One N2 molecule in ZrO2 in non-crystalline form (lowest-energy interstitial site of one cell, centre 2.19 Å from the nearest pristine host atom, shortest contact with the host N···O 2.28 Å) was studied in r²SCAN on r²SCAN+rVV10 geometries (remark: not checked against measurements; a learned potential made the glass; for the intact gas, which may also react with the glass), where its binding energy of the dissolved species in the host (free gas as zero, negative if bound) equals 1.56 eV.
Within r²SCAN+rVV10 on rescaled r²SCAN geometries, the V_Al–C complex in tetragonal TiAl (titanium aluminide) in P4/mmm (C adjacent to 4 Ti and 1 Al, including the cost of creating the vacancy, CH4 as C source with H2 as by-product, elemental reservoir for the removed Al) (remark: not checked against measurements; run without spin, though r2SCAN would give the crystal moments) is found to have an energy of solution ΔE_sol (ZPE not included) of 3.38 eV and an energy of solution corrected for zero-point vibrations using r2SCAN frequencies of 2.83 eV.
One Ne atom in carbon-doped oxide (SiCOH) with two CH3 for every three Si (amorphous Si27C18O45H54 model) (lowest-energy interstitial site of one cell, centre 2.35 Å from the nearest pristine host atom, shortest contact with the host Ne···H 2.49 Å) was studied in r²SCAN on r²SCAN+rVV10 geometries (remark: not checked against measurements; the glass is a bond-switching model), where its binding energy of the dissolved species in the host (free gas as zero, negative if bound) equals -0.03 eV.
Interstitial Al in TiB2 in P6/mmm was studied in RPBE on r²SCAN geometries (remark: not checked against measurements; may not be converged with the cell's size; it pushes an atom of B off its site), where its solution energy of Al relative to bulk Al equals 9.17 eV.
Within RPBE on r²SCAN geometries, Ni on Al's site in CuAl2 in I4/mcm (rich limits set by the pure elements or spontaneous vacancies, ignoring other compounds) (remark: not checked against measurements) is found to have a dissolution energy of Ni from bulk Ni (Cu-rich) of 0.03 eV and a dissolution energy of Ni from bulk Ni (Al-rich) of 0.26 eV.
Within r²SCAN+rVV10, one HCl molecule in hydrogenated amorphous carbon (a-C:H) with 36% H (modelled as C96H54) (at one cell's lowest site, centred 2.78 Å from the nearest atom of the undisturbed glass, closest contact H to C 2.22 Å) (remark: not checked against measurements; the glass is a bond-switching model; for the intact gas, which may also react with the glass) is found to have a binding energy of the dissolved species in the host (free gas as zero, negative if bound) of -0.62 eV and a change in zero-point energy on dissolution of 0.04 eV.
Within HSE06 on r²SCAN geometries, interstitial Sn in amorphous AlN (q = +1, midgap Fermi level, mean over the most stable site in each supercell) (remark: not checked against measurements; a learned potential made the glass; the glass settled further in some cells) is found to have an E_sol (ref. free Sn atom) of -0.68 eV.
interstitial Na in amorphous InGaZnO4 (q = +1, midgap Fermi level, mean over the most stable site in each supercell) was studied in DD-PBE0 on r²SCAN geometries (remark: not checked against measurements; a learned potential made the glass), where its E_sol (ref. free Na atom) equals -3.92 eV.
an extra Ru atom in amorphous GeSe2 (charge +1, Fermi level at mid-gap, mean over cells' lowest sites) was studied in DD-PBE0 on r²SCAN geometries (remark: not checked against measurements; a learned potential made the glass; the guest binds to a flaw of the glass in some cells; an electronic state is unsure), where its E_sol (ref. free Ru atom) equals -5.86 eV.
One Ar atom in methyl-terminated OSG (SiCOH) with Me/Si = 1.0 (Si22C22O33H66 cell) (lowest-energy interstitial site of one cell, centre 2.24 Å from the nearest pristine host atom, shortest contact with the host Ar···H 2.85 Å) was studied in PBE0-D3(BJ) on r²SCAN+rVV10 geometries (remark: not checked against measurements; the glass is a bond-switching model), where its binding energy of the dissolved species in the host (free gas as zero, negative if bound) equals -0.16 eV.
One H2 molecule in a-SiCN:H with 39 at.% H (modeled as Si36N22C28H54) (site of lowest insertion energy in one supercell, nearest atom of the unperturbed glass 2.59 Å from its center, tightest contact H–H 2.61 Å) was studied in rev-vdW-DF2 on r²SCAN+rVV10 geometries (remark: not checked against measurements; the glass is a bond-switching model), where its binding energy of the dissolved species in the host (free gas as zero, negative if bound) equals -0.15 eV.
Within r²SCAN+rVV10 on r²SCAN geometries, interstitial Sb in amorphous Al2O3 (q = +3, midgap Fermi level, mean over the most stable site in each supercell) (remark: not checked against measurements; a learned potential made the glass) is found to have a solution energy relative to bulk Sb of 3.44 eV and an E_sol (ref. free Sb atom) of 0.65 eV.
Within RPBE on rescaled r²SCAN geometries, H trapped at a vacancy of Ni in Ni3Si in Pm-3m (H next to 5 Ni, including the vacancy's formation, H taken from H2 gas, removed Ni referred to the pure element) (remark: not checked against measurements) is found to have an energy of solution ΔE_sol (ZPE not included) of 1.09 eV and an energy of solution corrected for zero-point vibrations using r2SCAN frequencies of 1.13 eV.
Within RPBE on rescaled r²SCAN geometries, the V_C–H complex in cubic TaC (tantalum monocarbide) in Fm-3m (H coordination: 6 Ta, incl. E_f(V_C) vs. elemental C, H source: H2 gas) (remark: not checked against measurements) is found to have an energy of solution ΔE_sol (ZPE not included) of 0.67 eV and an energy of solution corrected for zero-point vibrations using r2SCAN frequencies of 0.64 eV.
H at a vacancy trap site in cubic Mo (molybdenum) in Im-3m (H adjacent to 5 Mo, relative to the vacancy-free host and H2 gas) was studied in RPBE on rescaled r²SCAN geometries (remark: not checked against measurements), where its energy of solution ΔE_sol (ZPE not included) equals 2.54 eV and its energy of solution corrected for zero-point vibrations using r2SCAN frequencies equals 2.53 eV.
Within RPBE on r²SCAN geometries, ruthenium-site titanium in cubic RuAl (ruthenium aluminide) in Pm-3m (element-rich limits at μi = μi(pure element) or where a vacancy formation energy reaches zero, other compounds neglected) (remark: not checked against measurements) is found to have a dissolution energy of Ti from bulk Ti (Ru-rich) of 0.07 eV and a dissolution energy of Ti from bulk Ti (Al-rich) of -1.20 eV.
Within r²SCAN+rVV10 on r²SCAN geometries, interstitial Mg in amorphous Si2N2O (q = +2, midgap Fermi level, mean over the most stable site in each supercell) (remark: not checked against measurements; a learned potential made the glass; the guest binds to a flaw of the glass in some cells) is found to have a solution energy relative to bulk Mg of -0.20 eV and an E_sol (ref. free Mg atom) of -2.01 eV.
Within HSE06 on r²SCAN geometries, an extra Ir atom in amorphous Si3N4 (charge +2, Fermi level at mid-gap, mean over cells' lowest sites) (remark: not checked against measurements; a learned potential made the glass; the guest binds to a flaw of the glass in some cells) is found to have an E_sol (ref. free Ir atom) of -2.56 eV.
Within optB86b-vdW on r²SCAN geometries, silicon on a lattice site in cubic Ta (tantalum metal) in Im-3m (remark: not checked against measurements) is found to have a solution energy of Si relative to bulk Si of -0.38 eV.
Ru on Ti's site in Ti5Si3 in P63/mcm (the lowest of the inequivalent sites, rich limits set by the pure elements or spontaneous vacancies, ignoring other compounds) was studied in DFT (r2SCAN) (remark: not checked against measurements), where its dissolution energy of Ru from bulk Ru (Ti-rich) equals -0.07 eV and its dissolution energy of Ru from bulk Ru (Si-rich) equals -1.37 eV.
The ruthenium interstitial in hexagonal Ti2AlC in P63/mmc was studied in RPBE on r²SCAN geometries (remark: not checked against measurements), where its solution energy of Ru relative to bulk Ru equals 0.62 eV.
Within DFT (r2SCAN), zirconium-site cobalt in hexagonal ZrB2 (zirconium diboride) in P6/mmm (element-rich limits at μi = μi(pure element) or where a vacancy formation energy reaches zero, other compounds neglected) (remark: not checked against measurements; may not be converged with the cell's size) is found to have a dissolution energy of Co from bulk Co (Zr-rich) of 4.59 eV and a dissolution energy of Co from bulk Co (B-rich) of 1.39 eV.
The hydrogen interstitial in orthorhombic Ni2Si (dinickel silicide) in Pnma (ground-state site, H source gas: H2) was studied in r²SCAN+rVV10 on rescaled r²SCAN geometries (remark: not checked against measurements), where its energy of solution ΔE_sol (ZPE not included) equals 0.95 eV and its energy of solution corrected for zero-point vibrations using r2SCAN frequencies equals 0.96 eV.
Within DFT (r2SCAN), the hydrogen interstitial in orthorhombic Mo2C (dimolybdenum carbide) in Pbcn (most favorable position, H surrounded by 6 Mo and 2 C atoms, with respect to H in gaseous H2) (remark: not checked against measurements) is found to have an energy of solution ΔE_sol (ZPE not included) of 0.20 eV and a solution energy E_sol including zero-point energy of 0.20 eV.
Within PBEsol on r²SCAN geometries, cobalt-site gold in cubic CoSi2 (cobalt disilicide) in Fm-3m (remark: not checked against measurements) is found to have a dissolution energy of Au with elemental bulk Au and Co as reference states of 1.96 eV.
an extra Li atom in densified amorphous SiO2 (for q = 0, averaged over cells with only the lowest-energy site of each counted) was studied in DD-PBE0 on r²SCAN geometries (remark: not checked against measurements; the glass is a bond-switching model; charge or spin leaves the guest in some cells), where its E_sol (ref. free Li atom) equals -1.16 eV.
Within DD-PBE0 on r²SCAN geometries, Co_i in a-SiOCN:H (11% H) (q = +1, midgap Fermi level, mean over the most stable site in each supercell) (remark: not checked against measurements; the glass is a bond-switching model; this method may prefer other sites) is found to have an E_sol (ref. free Co atom) of -1.31 eV.
an extra Cu atom in amorphous SiO2 with one OH group to six Si (charge 0, mean over cells' lowest sites) was studied in r²SCAN+rVV10 on r²SCAN geometries (remark: not checked against measurements; the glass is a bond-switching model), where its solution energy relative to bulk Cu equals 2.64 eV and its E_sol (ref. free Cu atom) equals -1.49 eV.
an extra Cu atom in amorphous TeO2 (charge -1, Fermi level at mid-gap, mean over cells' lowest sites) was studied in DD-PBE0 on r²SCAN geometries (remark: not checked against measurements; a learned potential made the glass), where its E_sol (ref. free Cu atom) equals -2.05 eV.
Within RPBE on rescaled r²SCAN geometries, the V_Pd–N complex in hexagonal Pd2Si (palladium silicide) in P-62m (the lowest of the inequivalent Pd sites, N next to 2 Si, including the vacancy's formation, N taken from NH3 with release of H2, removed Pd referred to the pure element) (remark: not checked against measurements) is found to have an energy of solution ΔE_sol (ZPE not included) of 3.99 eV and an energy of solution corrected for zero-point vibrations using r2SCAN frequencies of 3.57 eV.
Ru on Sc's site in Al3Sc in Pm-3m was studied in PBEsol on r²SCAN geometries (remark: not checked against measurements), where its dissolution energy of Ru with elemental bulk Ru and Sc as reference states equals 1.68 eV.
Within PBEsol on r²SCAN geometries, silicon-site tin in orthorhombic NiSi (nickel monosilicide) in Pnma (remark: not checked against measurements) is found to have a dissolution energy of Sn with elemental bulk Sn and Si as reference states of 1.43 eV.